PET-MAD-S 1.6 (machine-learned potential) run on NaCuF2 [P63/mmc] finished: second-order elastic constant C11 = 98.48 GPa, second-order elastic constant C12 = 60.16 GPa, second-order elastic constant C13 = 59.33 GPa, second-order elastic constant C33 = 117.0 GPa, second-order elastic constant C44 = -53.88 GPa
MACE-MPA-0 (machine-learned potential) run on Zr3Sb2 [R-3m] finished: second-order elastic constant C11 = 103.4 GPa, second-order elastic constant C12 = 72.22 GPa, second-order elastic constant C13 = 64.89 GPa, second-order elastic constant C33 = 132.0 GPa, second-order elastic constant C44 = 31.13 GPa